Calculated properties

DFT-PBEsol gives RbNaTa2O6 [Amm2] (remark: doubtful) a calculated Eg^dir of 2.287 eV.
DFT-PBEsol gives orthorhombic Pb2ZrSnO6 [No. 25] a formation enthalpy of -2.00 eV atom⁻¹.
DFT-PBEsol gives tetragonal ordered Sn0.25Ge0.5Si0.25Se2 [No. 81] ((100) biaxial strain, ε = +0.5%) an elastic strain energy of 0.166 meV atom⁻¹ and an average in-plane stress (tensile positive) of 0.230 GPa.
DFT-PBEsol predicts that tetragonal PtNi4 [No. 87] ((001) biaxial strain, ε = +1.6%) has a (001) out-of-plane strain of -2.060 %.
N12 gives rhombohedral LiCa2AgCl6 [No. 146] (under an applied pressure of 2 GPa) an atomic volume of 22.8 Å³ per atom.
DFT-PBEsol gives trigonal Cu4Ag3Sn3 [No. 156] ((0001) biaxial strain, ε = -3%) a calculated band gap Eg of 0.00 eV.
DFT (r2SCAN) gives cubic In4SnTe4 [No. 205] a calculated Eg^dir of 1.032 eV.
MACE-MPA-0 (machine-learned potential) predicts that ScMn3Pd12 [P4/mmm] has a formation enthalpy of -0.40 eV atom⁻¹.
OFR2 predicts that orthorhombic YSc2Ge4 [No. 71] (lattice fixed to that of YSc2Si4) has an electronic density of states near the Fermi level (within about 0.2 eV) of 0.305 states/eV per atom.
PET-OMat-S (machine-learned potential) gives orthorhombic IrPdNi5 [No. 44] a B0 of 207 GPa.
PBEsol+DMFT predicts that trigonal MoSiO2 [No. 156] has a calculated band gap Eg of 0.00 eV.
revTPSS predicts that Nb2MnIn [P4/mmm] has a calculated band gap Eg of 0.00 eV.